B atom replacing Si at the coincident-lattice interface between tetragonal MoSi2(110) and the (001) face of TiN, one impurity atom per 1.06 nm², near-coincidence match of 6:12 surface cells, in-plane rotation 1.7°, misfit accommodated by straining TiN 2.7% and -3.8%; GGA-PBEsol (remark: not checked against measurements; an idealized interface, with no sites tried inside the TiN); E_seg at the most stable segregation site, relative to a substitutional site in bulk MoSi2 (negative if bound) -0.82 eV